Computed values

rev-vdW-DF2 predicts that the band of the Ge-Si stretch of SiH2 bonded to Ge and Si (mixed with the rock of SiH2 bonded to Ge and Si; rock of SiH3 bonded to Si; 2 modes per cell) at the reacting site after the step Si2H6(g) → Si2H5* + H* (at neighbouring atoms of two dimers in one row (bare Si and bare Ge)) on adsorbate-free Si(001)-(2x1) (cell area 2.4 nm²) (remark: the product may have lower forms) has a mean length of the stretching bonds of 2.389 Å.
GGA-PBEsol predicts that the band of the Si-O stretch of OH bonded to Si (mixed with the bend of OH bonded to Si; motion of the slab's own bonds; the lower in wavenumber of 2 such; one mode per cell) at the reacting site after the step Hf-O-H* + ZrCl4 → Hf-O-ZrCl3* + HCl (earlier: HfCl4 binds at O-H and loses Cl as HCl, then H2O replaces the grafted group's Cl with OH, releasing HCl (three times)) on α-cristobalite SiO2(101) slab bearing 4.9 single silanols (≡Si-OH) per square nanometer of surface (cell area 1.6 nm²) (remark: the product may have lower forms) has a mean length of the stretching bonds of 1.632 Å.